DFT results

Formula, System, Theory, Remark, Result
amorphous SiO2 with 4.1 OH per nm², "O atom (in a molecule with no bond to the surface; bonded to C; one of 6 alike) of intact adsorbed dicobalt hexacarbonyl tert-butylacetylene, coverage 0.69 per nm²", r2SCAN ΔSCF on r2SCAN+rVV10 geometries, "its lab check passed, but had no case like this; one small patch, and a learned potential made the glass; the surface is metastable, as it has a lower form", "core-level O 1s binding energy (from the vacuum level of the adsorbate-free surface, calibrated to one measured line) 538.93 eV; core-level O 1s binding-energy shift (relative to the substrate's own line) 0.72 eV; initial-state part of the O 1s shift (relative to the substrate's own line) 1.42 eV; final-state (screening) part of the O 1s shift (relative to the substrate's own line) -0.70 eV"
"OH/H-terminated Ge(100)-(2×1) (one of each per dimer, all OH on the same side of the dimer row)", "surface O atom (bonded to Ge, and to Hf of the adsorbate; level with the adsorbate-free surface's top heavy atom) beside the adsorbed product of the step O-H* + Hf(NMe2)4 → O-Hf(NMe2)3* + HNMe2, coverage 0.78 × 10¹⁴ cm⁻²", r2SCAN ΔSCF on r2SCAN+rVV10 geometries, "its lab check passed, but had no case like this; the product may have lower forms", "core-level O 1s binding energy (from the vacuum level of the adsorbate-free surface, calibrated to one measured line) 534.87 eV"
amorphous Al2O3 with 7.2 OH groups/nm², "surface O atom (bonded to H, and to Si of the adsorbate; donating an H bond to O; 0.9 Å below the adsorbate-free surface's top heavy atom) beside reacted SiCl2 (turned into Cl2HOSi (with OH from the slab, on Al)), coverage 0.90 × 10¹⁴ cm⁻²", PBEsol ΔSCF on r2SCAN+rVV10 geometries, "its lab check passed, but had no case like this; one small patch, and a learned potential made the glass; the surface is metastable, as it has a lower form; other products may be lower", "core-level O 1s binding energy (from the vacuum level of the adsorbate-free surface, calibrated to one measured line) 536.93 eV; core-level O 1s binding-energy shift (relative to the substrate's own line) 0.89 eV"
"Si(100)-(2×1), with one H on each dimer atom", "O atom (in CO2; bonded to C) of reacted CO2 (inserted into a surface Si-Si bond), coverage 0.85 per nm²", r2SCAN ΔSCF on r2SCAN+rVV10 geometries, "other products may be lower; less sure, as electrons probably drifted into a level that the hole pulls down", "core-level O 1s binding energy (from the vacuum level of the adsorbate-free surface, calibrated to one measured line) 535.68 eV"
Ru(0001) fully covered with fcc-site H, "O atom (bonded to O, and to Ru of the surface; one of 2 alike) of intact adsorbed O3, coverage 0.99 × 10¹⁴ cm⁻²", PBEsol ΔSCF on r2SCAN+rVV10 geometries, "at best metastable, as a reacted form is lower; a bond of the surface opens", "core-level O 1s binding energy (from the Fermi level, calibrated to one measured line) 530.64 eV"
Mo(110) surface with a 1/2 ML (2×1) oxygen overlayer in threefold sites, "O atom (bonded to C) of intact adsorbed tricarbonyl(2,3-dimethylbutadiene)ruthenium, coverage 0.89 × 10¹⁴ cm⁻²", r2SCAN ΔSCF on r2SCAN+rVV10 geometries, "its lab check passed, but had no case like this; at best metastable, as a reacted form is lower", "core-level O 1s binding energy (from the Fermi level, calibrated to one measured line) 532.80 eV"
amorphous HfO2 with 6.7 OH groups/nm², "surface O atom (bonded to 2 H and Hf; donating an H bond to O, donating an H bond to S; 0.3 Å above the adsorbate-free surface's top heavy atom) beside reacted SOCl2 (split into ClO2S (with O from the slab, on Hf) and Cl (on Hf)), coverage 0.84 × 10¹⁴ cm⁻²", HSE06 ΔSCF on r2SCAN+rVV10 geometries, "its lab check passed, but had no case like this; one small patch, and a learned potential made the glass; other products may be lower", "core-level O 1s binding energy (from the vacuum level of the adsorbate-free surface, calibrated to one measured line) 538.40 eV; core-level O 1s binding-energy shift (relative to the substrate's own line) 4.05 eV"
OH-terminated MgO(111) with a bridging OH density of 13.1 nm⁻², "surface O atom (bonded to 2 H and 3 Mg; donating an H bond to Cl, donating 2 H bonds to O; 0.2 Å above the adsorbate-free surface's top heavy atom) beside reacted HCl (split into Cl (with no bond to the surface) and H (on O)), coverage 1.09 × 10¹⁴ cm⁻²", PBEsol ΔSCF on r2SCAN+rVV10 geometries, "its lab check passed, but had no case like this; other products may be lower", "core-level O 1s binding energy (from the vacuum level of the adsorbate-free surface, calibrated to one measured line) 535.94 eV; core-level O 1s binding-energy shift (relative to the substrate's own line) 3.58 eV"